Task: estimate the r²SCAN result for triclinic In5AlN5As (P1, triclinic).
Answer: a-axis length 3.532 angstrom, unit-cell edge length b 6.252 angstrom and lattice constant c 9.569 angstrom

Q: What does PET-OMat-S (machine-learned potential) give for MoGeO4 (I41md)?
A: The elastic stiffness constant C44 is 87.42 GPa, the Poisson's ratio from the Hill-averaged bulk and shear moduli is 0.291, the longitudinal wave velocity of the polycrystalline aggregate is 7.580 km s⁻¹, the speed of sound (shear waves, polycrystal) is 4.112 km s⁻¹ and the elastic-constant Debye temperature T_D is 616.8 K.

Q: What does GGA-PBEsol give for a neutral cobalt antisite on the ruthenium site (next to 1 Co, 5 Ru and 8 Ti) in tetragonal Ti3TaRu3Co (P4mm, tetragonal) (32-atom cell, from the pure elements)?
A: The E_f is 0.8 eV.

Q: What does r²SCAN give for a lead substitutional on potassium in monoclinic KLaSiS4 (P21, monoclinic) (1 in 4)?
A: The calculated maximum gap around the Fermi energy is 2.038 eV and the calculated E_gap (HOMO-LUMO) is 0.668 eV.

Q: What does rMS-RPBEl give for a neutral missing zinc atom (8-fold site) in trigonal Sr2Zn6Sn3 (P31m, trigonal) (33-atom cell, from the pure elements) (remark: doubtful: it includes the strain energy of another functional's geometry)?
A: The E_f is 0.5 eV.

Q: What does HISS give for a 2D sheet of monoclinic PbCdSn2S4 (Pm, monoclinic) (2 layers)?
A: The calculated VBM–CBM gap is 0.2 eV.

Q: What does GGA-PBEsol give for tetragonal CdSn3Te4 (P4/mmm, tetragonal)?
A: The V/N is 30 Å3/atom.

Task: estimate the GGA-PBEsol result for a neutral Sb-on-In antisite in BaIn2Sb (P4mm) (32-atom cell, from the pure elements).
Answer: E_f 0.5 eV

Q: What does DFT-LDA give for a zirconium substitutional on calcium in cubic CaAgZn4 (F-43m, cubic) (1 in 4) (remark: doubtful: it includes the strain energy of another functional's geometry)?
A: The ΔE_sub is 0.4 eV.

Q: What does GGA-PBEsol give for a neutral tin antisite on the iodine site (4-fold site) in monoclinic HgTl2SnI4 (C2/m, monoclinic) (24-atom cell) (remark: doubtful: the moment doesn't fit the electron count, so bands are partly filled on this k-mesh)?
A: The total spin magnetic moment of the cell is 0.666 μ_B and the maximum site-projected spin moment is 0.157 μ_B.

Q: What does GGA-PBEsol give for an orthorhombic Y2ScAu(100) slab (Imm2, orthorhombic) (10.7 Å film)?
A: The work function is 3.2 eV.

Q: What does PET-OMat-S (machine-learned potential) give for an aluminum substitutional on indium in cubic SrPt4In (F-43m, cubic) (1 in 4)?
A: The ΔE_sub is 0.1 eV.